1. Li2CoO2 (P-3m1): r²SCAN+U maximum local moment m_max 2.63 μ_B, volume magnetization μ0M 0.00 T, min(E_non-FM) − EFM -1 meV per magnetic atom
2. Ru2SmSi2 (I4/mmm): r2SCAN meta-GGA (remark: 4f moments left out) net spin moment 0.0 μB per atom
3. MgSbF5 (P21/c): r²SCAN+rVV10 theoretical E_gap 4.7 eV
4. Cd2MgTe3 (Imm2): DD-RSH-CAM with spin-orbit coupling theoretical E_gap 2.3 eV